Computed values

Within MACE-MPA-0 (machine-learned potential), MgSc<sub>2</sub>Mn [P4/mmm] is found to have an elastic constant C44 of 41.87 GPa, a Poisson's ratio (Hill average) of 0.225, a longitudinal speed of sound in a polycrystal of 4.553 km/s, a transverse speed of sound in a polycrystal of 2.713 km/s and an elastic Debye temperature of 327.5 K.

BiSbSeTe<sub>2</sub> [R-3m] was studied in rVV10, where its elastic constant C44 equals 22.75 GPa and its Poisson's ratio (Hill average) equals 0.259.

YCoSi [P4/nmm] was studied in PET-OMat-S (machine-learned potential), where its elastic constant C44 equals 58.25 GPa, its Poisson's ratio (Hill average) equals 0.242, its longitudinal speed of sound in a polycrystal equals 5.417 km/s, its transverse speed of sound in a polycrystal equals 3.159 km/s and its elastic Debye temperature equals 402.6 K.

Within PET-OMAD-S (machine-learned potential), LaRh2P2 [I4/mmm] is found to have an elastic constant C44 of 63.36 GPa, a Poisson's ratio (Hill average) of 0.336, a longitudinal speed of sound in a polycrystal of 5.278 km/s, a transverse speed of sound in a polycrystal of 2.623 km/s and an elastic Debye temperature of 343.5 K.

Hf<sub>3</sub>In [P6<sub>3</sub>/mmc] was studied in SevenNet-0 (machine-learned potential), where its elastic constant C44 equals 8.20 GPa, its Poisson's ratio (Hill average) equals 0.442, its longitudinal speed of sound in a polycrystal equals 3.237 km/s, its transverse speed of sound in a polycrystal equals 1.045 km/s and its elastic Debye temperature equals 126.4 K.

Within SevenNet-l3i5+D3(BJ) (machine-learned potential), GaMoO<sub>4</sub>F [P4/nmm] is found to have an elastic constant C44 of 32.90 GPa, a Poisson's ratio (Hill average) of 0.306, a longitudinal speed of sound in a polycrystal of 5.832 km/s, a transverse speed of sound in a polycrystal of 3.083 km/s and an elastic Debye temperature of 432.2 K.

Within PBEsol, In<sub>2</sub>Al<sub>2</sub>BAs<sub>5</sub> [R3m] is found to have an elastic constant C44 of 29.33 GPa, a Poisson's ratio (Hill average) of 0.297, a Vickers hardness (empirical estimate) of 4.847 GPa, a longitudinal speed of sound in a polycrystal of 4.809 km/s, a transverse speed of sound in a polycrystal of 2.582 km/s and an elastic Debye temperature of 301.5 K.

MoRh2Co [I4/mmm] was studied in PET-OMat-S (machine-learned potential), where its elastic constant C44 equals 156.4 GPa, its Poisson's ratio (Hill average) equals 0.263, its longitudinal speed of sound in a polycrystal equals 5.910 km/s, its transverse speed of sound in a polycrystal equals 3.353 km/s and its elastic Debye temperature equals 464.5 K.